First-principles data

CoCu6 [C2/m] / PBEsol / ΔE_f: 0.07 eV atom⁻¹
Zr6FeSb2 [P-62m] / r2SCAN / ΔE_f: -0.53 eV atom⁻¹
Co6NiTa2Si2 [P3m1] / SCAN (remark: doubtful: it includes the strain energy of another functional's geometry) / ΔE_f: -0.16 eV atom⁻¹
TiW2TaC4 [C2/m] / MACE-MPA-0 (machine-learned potential) / ΔE_f: -0.35 eV atom⁻¹
Ta4SnC2Se [P-6m2] / PBEsol / ΔE_f: -0.53 eV atom⁻¹
Ni2Cu4Al9 [P-3m1] / SCAN (remark: doubtful: it includes the strain energy of another functional's geometry) / ΔE_f: -0.44 eV atom⁻¹
HfPtCuIn [F-43m] / MS2 (remark: doubtful: it includes the strain energy of another functional's geometry) / ΔE_f: -0.60 eV atom⁻¹
HgMgSeTe [Pmn2_1] / PBEsol / ΔE_f: -0.61 eV atom⁻¹